DFT results

gas-phase reaction Ru(PF3)5 → Ru(PF3)4 + PF3 by PBE0-D3(BJ) (remark: this method missed its lab check) => enthalpy of bond dissociation at 298 K 185.6 kJ mol⁻¹, reaction entropy ΔS_r (298 K, 1 bar) 192 J/(mol K)
α-cristobalite SiO2 (101) with silanol number α_OH = 4.9 nm⁻² (single silanols), C atom (in C7H10HfN; bonded to 2 H, N and Hf) of the adsorbed product of the step O-Hf(C5H5)(NMe2)2* → O-Hf(C5H5)(NMeCH2)* + HNMe2 (earlier: HfCp(NMe2)3 binds at O-H and loses NMe2 as HNMe2), adsorption density 0.61 nm⁻² by r2SCAN ΔSCF on r2SCAN+rVV10 geometries (remark: its lab check passed, but had no case like this; the product may have lower forms) => C 1s binding energy (referenced to the vacuum level of the adsorbate-free surface, calibrated to one measured line) 288.79 eV
amorphous Ga-Zn oxide (Ga:Zn = 5:1), Ga atom (bonded to 5 O; 3.55 Å from the defect) at interstitial H (charge -1; as a hydroxyl; nearest metals Ga at 2.6 Å, Zn at 2.7 Å, Ga at 3.1 Å, Ga at 3.2 Å and Ga at 3.3 Å) by LAK on r2SCAN geometries (remark: such values missed their lab check; a learned potential made the glass; metals trap two of the electrons, and in HSE06 such forms are almost never as stable as charge +1; includes a lasting rearrangement of the glass) => ⁷¹Ga QCC (C_Q) -14.1 MHz
clean Si(001)-(2×1) apart from the reaction site, reaction PHC(CH3)3* → PC(CH3)3* + H* (decomposition of an adsorbed fragment; the group's H moves to a surface Si atom that is three or more bonds from its site, and its P atom bonds to a surface Si atom that is two bonds from its site) at the two atoms of one dimer (Si-PHC(CH3)3 and Si-H), 2.36 nm² slab cell by HSE06-D3(BJ)//r2SCAN+rVV10 (remark: not checked against measurements) => Δ_rE -0.27 eV, ΔE_rxn, product at the best site found -0.57 eV
hydroxylated (0001) surface of α-Al2O3 with a bridging OH coverage of 15.3 per nm², ordered monolayer of the aminosilane C6H17NSi (O-H* + R-SiMe2(NMe2) → O-SiMe2R* + HNMe2, R = ethyl), 3.41 molecules/nm², 2 per cell by BEEF-vdW on rev-vdW-DF2 geometries (remark: this kind of calculation missed its lab check; such changes were mostly too negative) => Φ_coated − Φ_uncoated (step in E_vac at zero band bending) 0.53 eV
gaseous ScCl2(PH3), name: dichloro(phosphine)scandium by ωB97M-V//ωB97X-D3(BJ) (remark: not checked against measurements) => IE_ad 6.39 eV
clean Ru(0001), Ti atom (bonded to 4 Cl, and to Ru of the surface) of intact adsorbed TiCl4, adsorption density 0.99 nm⁻² by r2SCAN+rVV10 => length of the shortest titanium–chlorine bond 2.40 Å, distance from Ti to its farthest bonded Cl neighbor 2.47 Å, r(Ti_ads–Ru_surf) 2.18 Å, perpendicular height above the outermost heavy atom of the adsorbate-free substrate 2.1 Å
bare monoclinic HfO2(-111), etch step *Hf + *OH + HBr(g) → *Hf-Br + H2O(g) (HBr turning OH into H2O; once the site has reacted with 1 HBr), 1.31 nm² cell by r2SCAN+rVV10 => Hf-Br separation at the saddle point (bond formed in the reaction) 3.01 Å, O-H separation at the saddle point (bond formed in the reaction) 1.63 Å, r(Br-H) at the TS, bond broken 1.50 Å, O-Hf interatomic distance at the saddle point, shorter of two bonds the reaction breaks 2.19 Å, O-Hf distance at the transition state, a bond that the reaction breaks, longer of two 2.25 Å, lower-bound estimate of the imaginary harmonic frequency at the transition state 118 cm^-1
MnF → Mn + F (gas phase) by CCSD(T)//ωB97X-D3(BJ) (remark: not checked against measurements) => BDE(0 K) 4.62 eV
amorphous InGaZnO4 of low density (4.75 g/cm³), O atom (bonded to 1 Ga and 2 Zn at 1.81 to 1.98 Å), defect-free, quenched sample 1 by HSE06 on r2SCAN geometries (remark: such values missed their lab check; a learned potential made the glass) => oxygen-17 quadrupolar coupling C_Q 5.37 MHz
clean Cu(111), surface Cu atom (bonded to 9 Cu, and to In of the adsorbate; level with the adsorbate-free surface's top heavy atom; one of 3 alike) beside reacted InMe3 (split into CH3In (on Cu) and 2 × CH3 (on Cu)), adsorption density 1.14 nm⁻² by r2SCAN on r2SCAN+rVV10 geometries (remark: other products may be lower) => Bader charge on Cu in the ground state -0.13 e, Bader charge of Cu with the core hole (hole charge included) 0.37 e, peak-to-peak variation of the initial-state copper 2p3/2 shift among like atoms 0.16 eV
hydroxylated monoclinic ZrO2(-111), with 4.5 bridging OH per nm², O atom (in C2H3O2; bonded to C; accepting 2 H bonds from O) of reacted acetic acid (split into C2H3O2 (on Zr) and H (on O)), coverage 0.75 per nm² by PBEsol ΔSCF on r2SCAN+rVV10 geometries (remark: its lab check passed, but had no case like this; other products may be lower) => O 1s binding energy (referenced to the vacuum level of the adsorbate-free surface, calibrated to one measured line) 536.54 eV, O 1s relative binding energy (substrate line set to zero) 1.71 eV
wurtzite AlN, silicon-on-nitrogen substitution (Si_N), total magnetic moment 1 μB for q = 0 and 0 μB for q = -1 by r²SCAN (remark: such values missed their lab check) => emission FWHM at 0 K for electron capture in charge state 0 0.50 eV, FWHM at 0 K of the luminescence from hole capture by a centre of charge -1 0.48 eV
layer of adsorbed Cl atoms on Mo/Si-terminated tetragonal MoSi2(110), simulation cell of 1.25 nm² in the surface plane by RPBE//rev-vdW-DF2 (remark: not checked against measurements) => mean formation energy per adsorbate at 10.4 per nm², against Cl2(g) -1.18 eV, mean formation energy per adsorbate at 11.2 per nm², against Cl2(g) -1.03 eV
[Ru(NH3)3(H2O)3]³⁺(aq) ⇌ [Ru(NH3)3(OH)(H2O)2]²⁺(aq) + H⁺(aq) by r2SCAN-D4/SMD//B3LYP-D4 with 12 explicit outer waters (remark: the same calculation in ωB97M-V/SMD missed its lab check; the method's mean absolute error on like measurements is 2.6 log units) => acid dissociation constant (pKa) at 25 °C -2.1
a-InGaZnO (In:Ga:Zn = 2:1:1), In atom (with a share of the trapped electrons; neighbours O at 2.05, 2.12 and 2.16 Å; nearest metal Ga at 2.69 Å; 1.92 Å from the defect) at an O vacancy (charge 0; the missing O was bonded to 1 In, 1 Ga and 1 Zn; nearest metals Ga at 1.5 Å, In at 1.9 Å, Zn at 2.5 Å, Ga at 3.4 Å and Zn at 3.5 Å) by r²SCAN (remark: a learned potential made the glass) => increase in s-electron count within the atomic sphere relative to the same atom without the defect 0.08
clean Co(0001), reaction Ru(dmbd)(CO)3 → Ru(dmbd)(CO)2* + CO* (Ru(dmbd)(CO)3 = tricarbonyl(2,3-dimethylbutadiene)ruthenium), lateral cell area: 0.84 nm² by optB88-vdW//r2SCAN+rVV10 (remark: not checked against measurements) => energy of the adsorbed products relative to the separated reactants, with surface annealing -3.08 eV
HF + SiH(OH)2(GeH3) reaction yielding SiHF(OH)2 + GeH4 in water, 1 mol dm⁻³ in pure water, undissociated forms, no explicit solvent by r2SCAN-D4/SMD//B3LYP-D4 (remark: checked against only a few measurements; the continuum hydrates HF too weakly) => Gibbs free energy of reaction at 25 °C -147.5 kJ mol⁻¹
gas-phase ion-pair formation e⁻ + GeMe2F2 → GeMe2F⁺ + F⁻ + e⁻ by r2SCAN-D4//ωB97X-D3(BJ) (remark: not checked against measurements) => thermochemical reaction threshold ΔE(0 K) 9.46 eV
hexagonal La2O3, scandium-on-lanthanum substitution (Sc_La) by DD-RSH-CAM (remark: the carriers may be the host's own; a charge may not be stable) => maximum stable charge state 2 e
clean (100)-oriented TiN surface, surface Ti atom (bonded to 5 N, and to Pt of the adsorbate; 0.2 Å above the adsorbate-free surface's top heavy atom) beside intact adsorbed Pt(MeCp)Me3, adsorption density 0.86 nm⁻² by PBEsol ΔSCF on r2SCAN+rVV10 geometries (remark: its lab check passed, but had no case like this; partly dissociated, with a bond stretched by over 18%) => Ti 2p3/2 relative binding energy (substrate line set to zero) 0.60 eV
clean Ir(111), ordered monolayer of the thiol C4H10S (R-SH → RS* + ½ H2, R = butyl) by r2SCAN+rVV10 on rev-vdW-DF2 geometries (remark: this kind of calculation missed its lab check) => grafting density giving the lowest per-molecule energy (of 3.93, 4.49 and 5.24) 3.93 molecules/nm²
wurtzite GaN with Mg on 33.3% of the cation sites and Ta on 16.7% of the cation sites, stress-free, one quasi-random Ga24Mg16Ta8N48 cell by r2SCAN+rVV10 => crystallographic density 5.911 g/cm3, effective IR-active phonon frequency for E ⊥ c 519 cm^-1, c-axis effective polar phonon wavenumber 471 cm^-1
gas-phase TS connecting the reactants H2O and SiF(OSiH3)3 with the products HF and Si(OH)(OSiH3)3, singlet path; second reactant: a molecular model of a fluoride; surface modeled: silica by ωB97X-D3(BJ) => distance between the Si and O atoms of the bond being made 1.80 Å, Mayer bond order of the incipient Si···O bond 0.83